First-principles data

Task: estimate the r2SCAN meta-GGA result for InSn4 (space group Cmmm).
Answer: mean Bader charge (In) 0.06 e and mean Bader charge (Sn) -0.02 e